Calculated properties

Compound, System, Theory, Remark, net areal density of Hf atoms added per cycle at 100 °C [atoms/nm²], net areal density of Si atoms added per cycle at 100 °C [atoms/nm²], net areal density of Hf atoms added per cycle at 200 °C [atoms/nm²], net areal density of Si atoms added per cycle at 200 °C [atoms/nm²], net areal density of Hf atoms added per cycle at 300 °C [atoms/nm²], net areal density of Si atoms added per cycle at 300 °C [atoms/nm²]
"thermal ALD of HfSi on Si-terminated HfSi(210) (axes b < c < a) from Hf(CH3)2Cp2, then SiH3CH3", "doses: 10 Pa for 2 s then 100 Pa for 10 s, with 5 s purges", a mean-field microkinetic model on rev-vdW-DF2 (worse than guessing on published processes), "this model missed its lab check; the model has no sink for the precursor's carbon, so any that stays limits growth; no growth of HfSi, with solid SiC favoured; that may be false, as this functional puts deposition too far uphill", 0.00, 0.00, 0.00, 0.00, 0.00, 0.00